First-principles data

PBEsol predicts that In₂Al₂N₃As (Cm) (+2.4% uniaxial strain along [010]) has a longest distance from Al to its first shell of neighbours of 2.060 Å and a mean transverse strain of -0.693 %.
PBE gives gallium aluminum nitride (GaAl₂N₃) (Cm) (-1.2% uniaxial strain along [100]) a longest distance from Al to its first shell of neighbours of 1.913 Å and a mean transverse strain of 0.283 %.
rev-vdW-DF2 gives AlB₄N₅ (Cm) (at 4 GPa) a longest distance from Al to its first shell of neighbours of 1.836 Å and a change in volume of -6.729 %.
LDA gives Al₆PAs₃Sb₂ (Pmm2) (+2.4% uniaxial strain along [010]) a longest distance from Al to its first shell of neighbours of 2.620 Å and a mean transverse strain of -0.666 %.
PBEsol predicts that intermetallic TaNbAl₆ (C2/m) (at 4 GPa) has a longest distance from Al to its first shell of neighbours of 2.842 Å and a change in volume of -2.738 %.
PBE predicts that manganese iron aluminum antimonide (MnFeAlSb) (P2₁) (-3% uniaxial strain along [001]) has a longest distance from Al to its first shell of neighbours of 3.160 Å and a mean transverse strain of 0.827 %.
PBEsol gives Y₃In₂Al₂GaN₈ (Cm) (-1.2% uniaxial strain along [100]) a longest distance from Al to its first shell of neighbours of 2.219 Å and a mean transverse strain of 0.207 %.
PBE gives Ga₂Al₂SiO₈ (C2/m) (+1.6% biaxial strain in the (001) plane) a longest distance from Al to its first shell of neighbours of 2.034 Å and a strain normal to the (001) plane of -0.923 %.
PBE predicts that ScAlO₃ (scandium aluminate) (C2/m) (-0.75% biaxial strain in the (001) plane) has a longest distance from Al to its first shell of neighbours of 2.133 Å and a strain normal to the (001) plane of 0.547 %.
PBEsol gives Al₄TeSeP₂ (Fmm2) a longest distance from Al to its first shell of neighbours of 2.676 Å.
PBE+D3(BJ) predicts that AlB7N6P2 (Cm) (at 1.5 GPa) has a longest distance from Al to its first shell of neighbours of 1.746 Å and a change in volume of -4.329 %.
PBEsol gives In₂AlAsSb₂ (F222) a longest distance from Al to its first shell of neighbours of 3.080 Å.